Simulation summary

Be4S3O (P-43m) was studied in HSE06 hybrid DFT, where its cell volume per atom equals 12.1 A^3/atom.
Within DFT (PBEsol), HgCu2SiSe4 (I-42m, tetragonal) (-3% isotropic strain within the (001) plane) is found to have a strain energy per atom of 9.211 meV atom⁻¹ and an average in-plane stress (tensile positive) of -2.293 GPa.
Within PBE0, ordered InAs0.25Sb0.75 (Pmm2, orthorhombic) (under biaxial strain of +2% in the (001) plane, other dimensions fixed) is found to have a theoretical lowest direct band-gap energy E_dir of 0.541 eV.
LiSnP (P3m1) was studied in vdW-DF-C09, where its lowest optical phonon frequency at Γ (imaginary shown as negative) equals 178.3 cm⁻¹.
Within r2SCAN meta-GGA, AgGeSiAsP2 (P1, triclinic) is found to have a bulk modulus B of 79 GPa.
InGaAl2P4 (indium gallium aluminum phosphide) (P-4m2, tetragonal) was studied in PBEsol+D3, where its ΔE_f equals -0.43 eV per atom.
BaSnF6 (R-3m) (-2% uniaxial strain along [11-20]) was studied in r2SCAN meta-GGA, where its theoretical lowest direct band-gap energy E_dir equals 6.118 eV.
TaSr2NO3 (Cmcm, orthorhombic) (-3.6% isotropic strain within the (010) plane) was studied in r2SCAN meta-GGA (remark: doubtful), where its low-frequency dielectric constant equals 57.3.
Pb3GeSn2 (P3m1, trigonal) was studied in LAK, where its ΔE_f equals 0.11 eV per atom.
ordered Ga0.8Al0.2As (R3m, rhombohedral) was studied in optB88-vdW (remark: doubtful: it includes the strain energy of another functional's geometry), where its ΔE_f equals -0.38 eV per atom.
the Ta-Nb-Ru-Rh compound TaNbRu4Rh2 (P4/mmm, tetragonal) was studied in PET-OMat-S (machine-learned potential), where its ΔE_f equals -0.28 eV per atom.
Li2MgGeSe2S2 (C2) was studied in PET-OMat-S+D3(BJ) (machine-learned potential), where its bulk modulus B equals 40 GPa.
Within DFT (PBEsol), magnesium orthotitanate (P-3m1, trigonal) is found to have a lowest optical phonon frequency at Γ (imaginary shown as negative) of 89.91 cm⁻¹.
Within SCAN+rVV10, radium telluride (Fm-3m, cubic) is found to have a cell volume per atom of 46.9 A^3/atom.
Within r2SCAN meta-GGA, B7NAs6 (R3, rhombohedral) is found to have a low-frequency dielectric constant of 9.8.
Within PET-MAD-S 1.6 (machine-learned potential), ScAgSiSe4 (I-4, tetragonal) (remark: without LO-TO splitting) is found to have a highest phonon wavenumber at q = 0 (without LO–TO splitting) of 415 cm⁻¹.
ZrTaRh2 (P4/mmm) was studied in DFT (PBEsol), where its ΔE_f equals -0.58 eV per atom.
Within DFT-LDA, ordered PdAl0.25Ga0.75 (Im-3m, cubic) (remark: doubtful: it includes the strain energy of another functional's geometry) is found to have an E_mix (ref. PdAl and PdGa, both Pm-3m) of 6.546 meV atom⁻¹.
Cd4SbAsCl2 (I-4, tetragonal) was studied in HSE06 hybrid DFT, where its theoretical energy band gap equals 1.21 eV.
Within MACE-MPA-0+D3(BJ) (machine-learned potential), Sb4O4SeS (Pm, monoclinic) (remark: doubtful: the cell and its end members may not have kept one structure) is found to have an E_mix (ref. Sb2O2S and Sb2O2Se, both P21/m) of 3.875 meV atom⁻¹.
orthorhombic zinc germanium nitride was studied in DFT (PBEsol), where its mean clamped-ion dielectric constant equals 6.058 and its directionally averaged long-wavelength refractive index equals 2.461. As measured, ZnGeN2 (Pna21) has a refractive index of 2.34 (film, at 632.8 nm, in the basal plane, TM guided mode, assumed to be n_y).
Hf3Si5C8 (P3m1, trigonal) was studied in DFT (PBEsol), where its ΔE_f equals -0.06 eV per atom.
Within r2SCAN+D3(BJ)-ATM, the Mg-Cu-Al compound MgCuAl (Imma, orthorhombic) (P = 5 GPa) is found to have a cell volume per atom of 14.6 A^3/atom.
SnSi2 (tin silicide) (I-4m2, tetragonal) (P = 2 GPa) was studied in DFT (PBEsol), where its lowest optical phonon frequency at Γ (imaginary shown as negative) equals 57.46 cm⁻¹, its Tr(κ_L)/3 at 300 K equals 37.42 W m-1 K-1, its κ_ph(300 K) perpendicular to the c axis equals 41.81 W m-1 K-1 and its mean κ_lat of the monoisotopic crystal at T = 300 K equals 41.16 W m-1 K-1.